Calculated properties

We ran r2SCAN meta-GGA on CoRh3O6 (R3m) (remark: the magnetic order is undecided) and found that its largest atomic moment is 2.39 μB, its magnetisation is 0.00 T, its size of the spin polarisation at Fermi level is 67 % and its lead of parallel spins over the best other order is -9 meV per magnetic atom.
When the (102) surface plane of AcAgOSe (P4/nmm, #129) is calculated with r2SCAN meta-GGA, the ionization potential is 4.15 eV.
When ZrCuIn (F-43m, #216) is calculated with HSE06 hybrid DFT, the calculated band gap is 0.00 eV.
When ScNb3Fe3CoAl16 (P4mm, #99) is calculated with r2SCAN meta-GGA, the energy of formation is -0.37 eV per atom.